{"compound": "reaction Ir(cod)(Cp)* + O* → Ir(cyclo[CCHCHCHCH])(cod)* + OH* on Ir(100)", "system": "cod: 1,5-cyclooctadiene", "method": "harmonic transition-state theory on optB88-vdW//rev-vdW-DF2", "remark": "the same calculation in rev-vdW-DF2 missed its lab check on barriers; a lower minimum lies just before the saddle", "common logarithm of the rate constant of the forward reaction in s⁻¹ per site, at 200 °C and unit coverages": 8.7, "common logarithm of the rate constant of the forward reaction in s⁻¹ per site, at 300 °C and unit coverages": 9.4, "common logarithm of the rate constant of the forward reaction in s⁻¹ per site, at 400 °C and unit coverages": 9.8}
{"compound": "the reaction Rh(EtCp)(cod)* + O* → Rh(cyclo[C(CHCH3)CHCHCHCH])(cod)* + OH* on Rh(100)", "system": "cod: 1,5-cyclooctadiene", "method": "harmonic transition-state theory on r²SCAN+rVV10//rev-vdW-DF2", "remark": "the same calculation in rev-vdW-DF2 missed its lab check on barriers; an adsorbed state has a lower form, perhaps behind a barrier", "common logarithm of the rate constant of the forward reaction in s⁻¹ per site, at 200 °C and unit coverages": 4.7, "common logarithm of the rate constant of the forward reaction in s⁻¹ per site, at 300 °C and unit coverages": 6.0, "common logarithm of the rate constant of the forward reaction in s⁻¹ per site, at 400 °C and unit coverages": 6.9}